DFT results

crystalline Si3Ge (P-4m2) with 1.9×10²⁰ cm⁻³ of Sn impurities at 0.521% Si-site occupancy, ordered alloy, periodic neutral dopants, 2Si+2Ge neighbor site, undoped r2SCAN lattice parameters, site sym. mm2, w/o SOC
functional: r2SCAN meta-GGA
remark: not checked against measurements; another form is close in energy, and other methods may prefer it
energy of the conduction-band valley at fractional position 0.33 along the Γ→Z line relative to the conduction-band minimum, undoped host: 0.189 eV
doping-induced change in the energy of the electron valley at 0.33 along the Γ→Z line above the conduction band edge: 0.001 eV